First-principles data

compound & symmetry & method & net spin moment [μB/atom] \\
\hline
HfTe2 & P-3m1 & optB86b-vdW & 0.00 \\
12R-Mn3CeBa4O12 & - & r2SCAN+U & 0.00 \\
Ag2Ba4O7 & P2_1/c & r2SCAN+U & 0.00 \\
AlScMgO4 & P2/m & r2SCAN & 0.00 \\
Ir6SrB4 & P6/mmm & r2SCAN & 0.00 \\
Sc2GeS & I4_1/amd & r2SCAN & 0.00 \\
Cu2GdO4 & C2/c & r2SCAN+U & 0.00 \\
Ni2SbTe & P-6m2 & PBEsol & 0.00 \\